Computed values

r2SCAN+rVV10 gives GeSb₂S₂Te₂ (R3m) ([112̄0], [0001] shear strain component = +1.2%) a ⟨d_NN⟩ of 2.806 Å, a shortest S–neighbor distance in the first coordination shell of 2.686 Å and a distance from sulfur to the furthest atom in its first coordination sphere of 2.908 Å. r2SCAN meta-GGA predicts that AlGaN₂ (R3m) (under biaxial strain of +1.6% in the (0001) plane, other dimensions fixed) has a ⟨d_NN⟩ of 1.924 Å, a shortest N–neighbor distance in the first coordination shell of 1.893 Å and a distance from nitrogen to the furthest atom in its first coordination sphere of 1.970 Å. HSE06 hybrid DFT predicts that KTaAs₂ (I4̄2d) (under biaxial strain of +1.6% in the (001) plane, other dimensions fixed) has a ⟨d_NN⟩ of 2.709 Å, a shortest K–neighbor distance in the first coordination shell of 3.492 Å and a distance from potassium to the furthest atom in its first coordination sphere of 3.492 Å. r2SCAN meta-GGA predicts that Bi₃O₄Cl (P4/mmm) (cell parameters taken from Bi₃O₄Br) has a ⟨d_NN⟩ of 2.433 Å and an average nearest-neighbor distance at the 20-coordinate Cl site of 3.682 Å. r2SCAN meta-GGA gives Sr₂NF (R3̄m) (cell parameters taken from Ba₂NF) a ⟨d_NN⟩ of 2.769 Å and an average nearest-neighbor distance at the 6-coordinate Sr site of 2.848 Å. DFT (PBEsol) gives Rb₂HfBr₄I₂ (C2/m) (cell parameters taken from Rb₂TiBr₄I₂) a ⟨d_NN⟩ of 2.856 Å and an average nearest-neighbor distance at the 6-coordinate Hf site of 2.668 Å. r2SCAN meta-GGA predicts that Ti₂ZrC₃ (Immm) (cell parameters taken from Ti₂VC₃) has a ⟨d_NN⟩ of 2.092 Å and an average nearest-neighbor distance at the 6-coordinate Zr site of 2.172 Å. r2SCAN meta-GGA gives SrTiSi2O7 (Cmcm) (+1.5% uniaxial strain along [001], other dimensions held) a ⟨d_NN⟩ of 1.718 Å, a shortest O–neighbor distance in the first coordination shell of 1.590 Å and a distance from oxygen to the furthest atom in its first coordination sphere of 1.664 Å. r2SCAN meta-GGA gives YNbO₄ (I4₁/amd) ([100], [001] shear strain component = +3%) a ⟨d_NN⟩ of 1.912 Å, a shortest O–neighbor distance in the first coordination shell of 1.832 Å and a distance from oxygen to the furthest atom in its first coordination sphere of 1.853 Å. r2SCAN meta-GGA gives AgP₂ (P2₁/c) (under biaxial strain of +2% in the (100) plane, other dimensions fixed) a ⟨d_NN⟩ of 2.319 Å, a shortest P–neighbor distance in the first coordination shell of 2.215 Å and a distance from phosphorus to the furthest atom in its first coordination sphere of 2.711 Å. r2SCAN meta-GGA gives SrInClBr2 (P21/m) (+2.4% biaxial strain in the (001) plane, other dimensions held) a ⟨d_NN⟩ of 3.055 Å, a shortest Sr–neighbor distance in the first coordination shell of 2.972 Å and a distance from strontium to the furthest atom in its first coordination sphere of 3.201 Å. r2SCAN meta-GGA predicts that InGaAl₂P₄ (Cm) (under biaxial strain of -4.5% in the (001) plane, other dimensions fixed) has a ⟨d_NN⟩ of 2.311 Å, a shortest In–neighbor distance in the first coordination shell of 2.443 Å and a distance from indium to the furthest atom in its first coordination sphere of 2.465 Å. r2SCAN meta-GGA gives CaLiAuAl (Cmc21) (on the lattice of CaMgAuAl) a ⟨d_NN⟩ of 2.700 Å and an average nearest-neighbor distance at the 12-coordinate Li site of 3.129 Å. r2SCAN meta-GGA gives Lu2C3N6 (C2/m) (on the lattice of Y2C3N6) a ⟨d_NN⟩ of 1.428 Å and an average nearest-neighbor distance at the 7-coordinate Lu site of 2.426 Å. r2SCAN meta-GGA predicts that stannite Cu2ZnGeSe4 (I-42m) (+1.8% shear strain between [001] and [100]) has a ⟨d_NN⟩ of 2.402 Å, a shortest Se–neighbor distance in the first coordination shell of 2.389 Å and a distance from selenium to the furthest atom in its first coordination sphere of 2.481 Å. r2SCAN meta-GGA predicts that HgZnSSe (P3m1) (+3% biaxial strain in the (0001) plane, other dimensions held) has a ⟨d_NN⟩ of 2.501 Å, a shortest Hg–neighbor distance in the first coordination shell of 2.564 Å and a distance from mercury to the furthest atom in its first coordination sphere of 2.661 Å.